TmPS [Pnma, #62], at T = 600 K by DFT-r2SCAN → median group velocity v_g of the heat carriers in the direction of maximum thermal conductivity 1.8 km s⁻¹, median lifetime of phonons carrying heat along the best-conducting direction 5.3 ps
FeSi-type RhSn, electrons by r²SCAN + spin-orbit coupling (remark: The undoped crystal's own electrons and holes change the coefficient by 10 μV/K or more up to 10²¹ per cm³ at 300 K, up to 10²¹ at 600 K and up to 10²¹ at 900 K, and the second set's often at heavier doping and lower temperature too. Those values, of which some even have their sign reversed, hang on the overlap, and on giving electrons and holes the same relaxation time. HSE06 gives these bands no gap) → maximum PF/τ at 300 K 0.19 ×10¹⁰ W/(m K² s), maximum PF/τ at 600 K 0.45 ×10¹⁰ W/(m K² s), maximum PF/τ at 900 K 1.7 ×10¹⁰ W/(m K² s)
CaLaFeSnO6 [Pc] by r²SCAN+U (remark: without LO-TO splitting) → top zone-centre optical mode 693 1/cm
Ag2Cr2SnS6 [C2/m, #12], at T = 600 K by DFT-r2SCAN → κ_ph ∥ a 2.3 W/m-K, κ_L,b 2.2 W/m-K, lattice part of the thermal conductivity along c 3.0 W/m-K